Within r2SCAN+rVV10, NiSi (001) (Pnma) on top of SrZrO3 (100) (Pm-3m) (remark: this method failed a lab check: work of separation) is found to have an interfacial work of separation of 1.80 J/m². Au (110) (Fm-3m) on top of Nb3S4 (10-10) (P63/m) was studied in r2SCAN+rVV10, where its interfacial work of separation equals 1.55 J/m², its minimum atom–atom distance between film and substrate equals 2.49 Å and its work function of Au minus that of Nb3S4 equals 1.38 eV.